DFT results

- orthorhombic AgAlSnSe4 in #74, neutral V_{Sn} defect, 28-atom simulation cell, with respect to the elemental phases: r2SCAN meta-GGA (remark: doubtful) formation enthalpy 4.0 eV
- tetragonal MnSn4Te5 in #79: r²SCAN+rVV10 (remark: not the ground state; doubtful: it includes the strain energy of another functional's geometry) E_f -0.3 eV per atom
- NaBH3 in P-1: DFT (PBEsol) CBM effective mass 0.66 m_e
- VMnFeCo in F-43m, Mg substituting for Mn, 1 in 8: r2SCAN meta-GGA (remark: doubtful) mean density of states in a window of roughly ±0.4 eV centred on EF 0.381 states/eV per atom, spin polarisation near the Fermi level 31.61 %, total magnetization of the cell 35.02 μB, highest spin magnetic moment among all atomic sites 3.144 μB
- rhombohedral In3N2P in #146, Ge_{In} defect (site 3 of 4), 1 of 12 replaced: HSE06 hybrid DFT calculated energy separation between the highest filled and lowest empty states 0.000 eV
- monoclinic Y3Ni8Ga in #8, neutral Ga_{Y} defect (next to 1 Ga, 12 Ni and 3 Y), 36-atom simulation cell, with respect to the elemental phases: DFT-LDA (remark: doubtful: it includes the strain energy of another functional's geometry) formation enthalpy 1.1 eV
- CsCl-type LaAg in Pm-3m, (110) surface, 15.9 Å film: MS0 mean density of states in a window of roughly ±0.2 eV centred on EF 0.892 states/eV per atom
- trigonal CaCd2P2 in #164: r2SCAN meta-GGA cell parameter a 4.291 Å, cell length c 7.047 Å [measured: a = 4.277, c = 7.031 Å (CaAl2Si2 type, X-ray diffraction)]